First-principles data

TM run on monoclinic RbCsAg2Au2P2 (space group C2) finished: mean atomic volume = 30.8 Å³/atom
r²SCAN+D3(BJ) run on monoclinic AsP3Te6 (space group Cm) finished: mean atomic volume = 27.7 Å³/atom